Computed values

Task: estimate the PBE result for ilmenite magnesium metastannate (0001) (d_slab = 4.6 Å).
Answer: ionization energy 5.48 eV

Q: What does PBEsol give for ZrGeSi (010) (Fdd2) (d_slab = 4.6 Å)?
A: The density of states N(E) averaged over approximately EF ± 0.2 eV is 0.731 states/eV per atom.